First-principles data

| Compound | Space group | Method | Minimum rhenium–oxygen bond distance d_min [Å] | Minimum beryllium–oxygen bond distance d_min [Å] |
|---|---|---|---|---|
| trigonal BeRe2O8 | P-3m1, #164 | r²SCAN+rVV10 | 1.72 | 1.81 |